First-principles data

CaIrF5 (space group C2/c); DFT-r2SCAN; ΔHf: -2.66 eV atom⁻¹
RbCu2Br2Cl (space group Cmcm); r²SCAN+rVV10; ΔHf: -0.98 eV atom⁻¹
Sr2AgAu3Bi4 (space group P-4m2); r²SCAN+rVV10; ΔHf: -0.44 eV atom⁻¹
Li2PtTeO6 (space group Pnn2); DFT-r2SCAN; ΔHf: -1.39 eV atom⁻¹
Y12Ni5In (space group Immm); DFT-r2SCAN; ΔHf: -0.32 eV atom⁻¹
Cs2NaAuBr6 (space group I4/mmm); r²SCAN+rVV10; ΔHf: -1.26 eV atom⁻¹
Y4SnC2Bi (space group P-6m2); DFT-r2SCAN; ΔHf: -0.70 eV atom⁻¹
Mg2(O2)F5 (space group Cmmm); DFT-r2SCAN; ΔHf: -2.53 eV atom⁻¹
Sc4Pd2Ga5 (space group P2/m); DFT-r2SCAN; ΔHf: -0.69 eV atom⁻¹
niobium(IV) oxide (space group I41/a); DFT-r2SCAN; ΔHf: -2.79 eV atom⁻¹; vs observed: NbO2 (deformed rutile, I41/a): formation enthalpy -187.8 kcal/mol (298.15 K, third-law analysis of data at 1100-1300 K, equilibrium with Nb)
YInTe2 (space group R-3m); r²SCAN+rVV10; ΔHf: -1.14 eV atom⁻¹
MgZr2Nb (space group C2/m); DFT-r2SCAN; ΔHf: 0.07 eV atom⁻¹